Task: estimate the rSCAN result for zircon-type ScAsO4 in I41/amd.
Answer: calculated E_gap 4.55 eV

Q: What does HSE12s+SOC give for the (110) surface of ScRu2Bi in Fm-3m (9.1 Å film)?
A: The calculated E_gap is 0.00 eV.

Q: What does DD-RSH-CAM give for tetragonal yttrium digermanate?
A: The calculated E_gap is 7.72 eV.

Q: What does HSE06 give for Hf2NbGa(110) in P4/mmm, No. 123 (film thickness 7.3 Å)?
A: The calculated E_gap is 0.00 eV.